- BiSeO (I4/mmm): HSE elastic constant C11 138.0 GPa, elastic constant C12 77.38 GPa, elastic constant C13 41.43 GPa, elastic constant C33 123.8 GPa, elastic constant C44 -1.36 GPa
- Pt3InSb (P-6m2): GGA-PBEsol (remark: doubtful: the cell is unstable against strain in DFT) elastic constant C11 171.1 GPa, elastic constant C12 195.2 GPa, elastic constant C13 100.9 GPa, elastic constant C33 294.4 GPa, elastic constant C44 20.23 GPa
- NaBaAgHfSe4 (I-4): SevenNet-0 (machine-learned potential) elastic constant C11 46.99 GPa, elastic constant C12 29.92 GPa, elastic constant C13 18.97 GPa, elastic constant C33 39.02 GPa, elastic constant C44 6.19 GPa
- Pd₂NiSn (Fm3̄m): SevenNet-0 (machine-learned potential) (remark: doubtful: the cell is unstable against strain in DFT) elastic constant C11 135.3 GPa, elastic constant C12 153.0 GPa, elastic constant C44 40.55 GPa
- CaHgSe₂ (R3̄m): GGA-PBEsol (remark: doubtful: the cell is unstable against strain in DFT) elastic constant C11 83.63 GPa, elastic constant C12 54.68 GPa, elastic constant C13 43.50 GPa, elastic constant C33 79.53 GPa, elastic constant C44 -2.41 GPa, shear modulus (Hill average) 21.62 GPa
- Li₂BaO₂ (P3̄m1): BEEF-vdW elastic constant C11 72.81 GPa, elastic constant C12 47.29 GPa, elastic constant C13 42.55 GPa, elastic constant C33 154.7 GPa, elastic constant C44 32.43 GPa
- NbCdGa2 (P4/mmm): PET-OMat-S (machine-learned potential) elastic constant C11 107.3 GPa, elastic constant C12 107.6 GPa, elastic constant C13 84.44 GPa, elastic constant C33 141.5 GPa, elastic constant C44 41.87 GPa
- Ba₂ZnCuAl₆ (R3̄m): PET-OMat-S (machine-learned potential) elastic constant C11 58.25 GPa, elastic constant C12 62.73 GPa, elastic constant C13 28.98 GPa, elastic constant C33 98.47 GPa, elastic constant C44 22.42 GPa
- PbSiC (P3̄m1): r²SCAN (remark: doubtful: the cell is unstable against strain in DFT) elastic constant C11 98.94 GPa, elastic constant C12 39.91 GPa, elastic constant C13 22.08 GPa, elastic constant C33 85.20 GPa, elastic constant C44 -15.52 GPa
- MoNi₄ (R3̄m): EAM (force field) elastic constant C11 211.0 GPa, elastic constant C12 100.0 GPa, elastic constant C13 72.38 GPa, elastic constant C33 262.2 GPa, elastic constant C44 26.24 GPa
- LaBiO₂Te (I4mm): PET-OMat-S (machine-learned potential) elastic constant C11 197.9 GPa, elastic constant C12 49.27 GPa, elastic constant C13 -3.97 GPa, elastic constant C33 152.9 GPa, elastic constant C44 -17.41 GPa
- NaInW₂O₈ (sodium indium double tungstate) (P3̄m1): PET-OMat-S (machine-learned potential) elastic constant C11 92.69 GPa, elastic constant C12 53.82 GPa, elastic constant C13 21.58 GPa, elastic constant C33 44.00 GPa, elastic constant C44 1.60 GPa
- Rb2LaAgI6 (P-3m1): PET-MAD-S 1.6 (machine-learned potential) (remark: doubtful: the cell is unstable against strain in DFT) elastic constant C11 25.64 GPa, elastic constant C12 11.06 GPa, elastic constant C13 8.49 GPa, elastic constant C33 23.23 GPa, elastic constant C44 0.24 GPa
- HfTiZrSn (P4mm): PET-OMat-S (machine-learned potential) (remark: doubtful: the cell is unstable against strain in DFT) elastic constant C11 102.9 GPa, elastic constant C12 107.9 GPa, elastic constant C13 83.35 GPa, elastic constant C33 133.9 GPa, elastic constant C44 58.41 GPa
- SbSeO (I4/mmm): LDA elastic constant C11 140.9 GPa, elastic constant C12 86.17 GPa, elastic constant C13 52.59 GPa, elastic constant C33 116.6 GPa, elastic constant C44 -8.21 GPa
- Pb₄ZnTeSe₄ (I4/m): GGA-PBEsol elastic constant C11 96.48 GPa, elastic constant C12 29.95 GPa, elastic constant C13 13.30 GPa, elastic constant C33 116.5 GPa, elastic constant C44 12.05 GPa
- InSeF (P6₃mc): SevenNet-0 (machine-learned potential) (remark: doubtful: the cell is unstable against strain in DFT) elastic constant C11 42.20 GPa, elastic constant C12 119.7 GPa, elastic constant C13 53.92 GPa, elastic constant C33 89.60 GPa, elastic constant C44 24.29 GPa
- LaCu₂Au (P4/mmm): PET-OMAD-S (machine-learned potential) (remark: doubtful: it relaxed to a cell whose proportions differ from the given one's by over 8%) elastic constant C11 107.1 GPa, elastic constant C12 92.57 GPa, elastic constant C13 52.54 GPa, elastic constant C33 84.06 GPa, elastic constant C44 -12.03 GPa
- HfMoSi2C4 (P3m1): SOGGA11 (remark: doubtful: the cell is unstable against strain in DFT) elastic constant C11 334.3 GPa, elastic constant C12 136.4 GPa, elastic constant C13 116.7 GPa, elastic constant C33 412.3 GPa, elastic constant C44 -118.3 GPa
- Pd₂CuAl₃ (P3̄m1): EAM (force field) elastic constant C11 94.78 GPa, elastic constant C12 66.88 GPa, elastic constant C13 49.64 GPa, elastic constant C33 139.3 GPa, elastic constant C44 -5.04 GPa
- SrBaPCl (P3m1): PET-OMAD-S+D3(BJ) (machine-learned potential) elastic constant C11 47.43 GPa, elastic constant C12 19.50 GPa, elastic constant C13 21.24 GPa, elastic constant C33 67.95 GPa, elastic constant C44 -6.87 GPa
- Na₃PS₃ (R3m): SevenNet-l3i5 (machine-learned potential) elastic constant C11 20.83 GPa, elastic constant C12 9.85 GPa, elastic constant C13 21.62 GPa, elastic constant C33 41.37 GPa, elastic constant C44 -0.74 GPa
- PdIn₂ (R3̄m): PET-MAD-S 1.6 (machine-learned potential) (remark: doubtful: the cell is unstable against strain in DFT) elastic constant C11 68.38 GPa, elastic constant C12 54.99 GPa, elastic constant C13 60.85 GPa, elastic constant C33 130.8 GPa, elastic constant C44 -20.43 GPa
- Li₂AlF₅ (P4/mmm): GGA-PBEsol (remark: doubtful: the cell is unstable against strain in DFT) elastic constant C11 78.60 GPa, elastic constant C12 4.42 GPa, elastic constant C13 5.01 GPa, elastic constant C33 180.2 GPa, elastic constant C44 -50.88 GPa
- Mg₃Hg₂O₅ (R3̄m): GGA-PBEsol (remark: doubtful: the cell is unstable against strain in DFT) elastic constant C11 226.4 GPa, elastic constant C12 94.65 GPa, elastic constant C13 100.8 GPa, elastic constant C33 270.9 GPa, elastic constant C44 -69.82 GPa
- TaNi₂Cu (P4/mmm): EAM (force field) (remark: doubtful: the cell is unstable against strain in DFT) elastic constant C11 116.4 GPa, elastic constant C12 138.7 GPa, elastic constant C13 105.8 GPa, elastic constant C33 107.3 GPa, elastic constant C44 73.91 GPa
- SrMgO₂ (P4/nmm): rigid-ion Morse (force field) (remark: doubtful: the cell is unstable against strain in DFT) elastic constant C11 -114.0 GPa, elastic constant C12 371.3 GPa, elastic constant C13 34.71 GPa, elastic constant C33 166.9 GPa, elastic constant C44 27.29 GPa
- CoPdCu₂In (P3m1): PET-OMat-S (machine-learned potential) (remark: not the ground state) elastic constant C11 136.9 GPa, elastic constant C12 106.7 GPa, elastic constant C13 68.92 GPa, elastic constant C33 186.1 GPa, elastic constant C44 32.45 GPa
- KLi2P (Fm-3m): r²SCAN elastic constant C11 82.36 GPa, elastic constant C12 11.27 GPa, elastic constant C44 -2.19 GPa
- Al5N4Sb (I-4m2): PET-OMat-S (machine-learned potential) elastic constant C11 225.1 GPa, elastic constant C12 50.12 GPa, elastic constant C13 78.52 GPa, elastic constant C33 145.4 GPa, elastic constant C44 -0.04 GPa
- RhAg₂CuAl₄ (P3m1): SevenNet-0 (machine-learned potential) elastic constant C11 -153.1 GPa, elastic constant C12 409.6 GPa, elastic constant C13 82.85 GPa, elastic constant C33 155.7 GPa, elastic constant C44 -24.19 GPa
- Ag₂Zn₃ (R3̄m): PET-MAD-S 1.6 (machine-learned potential) elastic constant C11 154.1 GPa, elastic constant C12 69.80 GPa, elastic constant C13 50.57 GPa, elastic constant C33 174.3 GPa, elastic constant C44 17.68 GPa